Computed values

α-cristobalite SiO2 (101) with silanol number αOH = 4.9 nm⁻² (single silanols), C atom (in CHCl3MoO2; bonded to H and 2 O) of the adsorbed product of the step O-MoCl4* + HCOOH → O-MoCl3(O2CH)* + HCl (earlier: MoCl5 binds at O-H and loses Cl as HCl), surface coverage 0.61 nm⁻² | r²SCAN on r²SCAN+rVV10 geometries (remark: the product may have lower forms) | ground-state q_Bader(C): 1.61 e | local spin magnetic moment on C in the ground state: 0.02 μ_B
bare Ru(0001) slab, C atom (bonded to H, O and C, and to 2 Ru of the surface) of intact adsorbed butanal, surface coverage 0.99 nm⁻² | r²SCAN on r²SCAN+rVV10 geometries | ground-state q_Bader(C): 0.39 e | Bader charge on C in the core-hole state, including the charge of the hole: -0.49 e | Bader electrons gained by the adsorbate upon core-hole creation (overestimates the charge transfer): 0.89